Computed values

r²SCAN run on Heusler Pd2HfAl (Fm-3m) finished: formation energy = -0.8 eV per atom
HSE run on NbBiRa2O6 (#148) finished: formation energy = -2.4 eV per atom
r2SCAN+U run on CsCoFeF6 (C2/m) finished: formation energy = -2.7 eV per atom
r²SCAN run on OsReTaSi (#216) finished: formation energy = -0.4 eV per atom
r²SCAN run on PdBaF6 (#148) finished: formation energy = -2.6 eV per atom
r2SCAN+rVV10 run on ScLaS3 (#62) finished: formation energy = -2.4 eV per atom
r2SCAN+U run on CdNiF6 (R-3) finished: formation energy = -1.9 eV per atom
r²SCAN run on BiLiS2 (#166) finished: formation energy = -0.8 eV per atom